O-vacancy defect near the interface of an amorphous HfO2 film on amorphous In2O3, 6.5 Å into the amorphous In2O3 from interface 1, at a site bonded to 4 In, Fermi level at the VBM of amorphous In2O3, against O2 molecules by hybrid DFT (HSE06) (remark: one site in one model; not checked against measurements) => formation energy, charge state 0 3.55 eV
TiHCpCl2 adsorbed on Al-terminated γ-TiAl(110) by rev-vdW-DF2 (remark: this method missed its lab check) => reaction energy to form it from solid titanium and gaseous CH4, HCl and H2 0.38 eV
CH3CH(CH)NC(CH3)NCH(CH3)CH3(ads) on CoAl(110) with Al/Co termination by rev-vdW-DF2 (remark: this method missed its lab check; the program warned about an electronic state) => formation energy taking CH4(g), NH3(g) and H2(g) as reference states 5.70 eV
CHCHCHCHCHC/Rh(111) adsorption system by optB88-vdW//rev-vdW-DF2 (remark: the same calculation in rev-vdW-DF2 missed its lab check) => ΔEf [CH4(g)/H2(g) reference] 5.33 eV
Ti(CH3NCH2)(N(CH3)2)3 adsorbed on Si-terminated C49-TiSi2(021) (axes a < c < b) by optB88-vdW//rev-vdW-DF2 (remark: the same calculation in rev-vdW-DF2 missed its lab check) => reaction energy to form it from solid titanium and gaseous CH4, NH3 and H2 3.45 eV
O-site N dopant in low-density a-InGaZnO4 (5.24 g/cc), at an O site originally bonded to Ga at 1.86 Å, Ga at 1.88 Å, Zn at 2.04 Å, Fermi level at the conduction band minimum, against ½N2 and ½O2 by HSE06 (relaxed in HSE06) (remark: a learned potential made the glass; not checked against measurements, and a related check on crystals missed; one site in one model) => formation energy of the defect in the +1 charge state 5.67 eV, formation energy of the defect in the 0 charge state 4.33 eV, formation energy of the defect in the -1 charge state 3.60 eV
O_i in a-In-Ga-Zn-O (In:Ga:Zn = 10:1:1), at a site where it rests at charge 0 as a peroxide ion, with O bonded to In at 2.12 Å, Ga at 2.15 Å, and O bonded to In at 2.17 Å, In at 2.18 Å, Fermi level at the conduction band minimum, against ½O2 by DFT (r2SCAN) (remark: a learned potential made the glass; not checked against measurements, and a related check on crystals missed; a single hole may be bound too weakly; one site in one model; a lower form of another sort isn't counted) => formation energy of the defect in the -1 charge state 0.34 eV
interstitial H near the interface of amorphous Al2O3 on amorphous InGaZnO4, 4.5 Å into the amorphous InGaZnO4 from interface 1, bonded to 1 O at charge +1, bonded to 1 Ga at charge -1, Fermi level at the VBM of amorphous InGaZnO4, against H2 molecules by hybrid DFT (HSE06) (remark: one site in one model; not checked against measurements) => formation energy, charge state -1 3.18 eV
CCCCC adspecies on the Si termination of NiSi2(111) by r2SCAN+rVV10//rev-vdW-DF2 (remark: the same calculation in rev-vdW-DF2 missed its lab check) => ΔEf [CH4(g)/H2(g) reference] 11.77 eV
CH3C(C)N(ads) on NiAl(110) with Al/Ni termination by r2SCAN+rVV10//rev-vdW-DF2 (remark: the same calculation in rev-vdW-DF2 missed its lab check) => formation energy taking CH4(g), NH3(g) and H2(g) as reference states 4.29 eV
Co(CH2CHCH)(CO)3 adspecies on the Si termination of CoSi2(111) by r2SCAN+rVV10//rev-vdW-DF2 (remark: the same calculation in rev-vdW-DF2 missed its lab check) => reaction energy to form it from solid cobalt and gaseous CH4, H2O and H2 8.50 eV
intact O2 molecule in the interstitial space of amorphous In–Ga–Zn oxide (In/Ga/Zn = 3/1/1), at a site beside a void where it rests at charge 0 as a triplet O2 molecule, with O bonded to no metal, and O bonded to no metal, Fermi level at the conduction band minimum, against O2 gas by DD-PBE0 (remark: a learned potential made the glass; not checked against measurements, and a related check on crystals missed; without dispersion; one site in one model) => formation energy of the defect in the 0 charge state 0.88 eV, formation energy of the defect in the -1 charge state 0.73 eV, formation energy of the defect in the -2 charge state 0.22 eV